Simulation summary

crystal; case; theory; (-/2-) charge transition level above the VBM [eV]; (-/2-) charge transition level below the CBM [eV]
gallium antimonide-I; Zn-Ga pair (ZnGa–GaSb); HSE06; 0.73; 0.03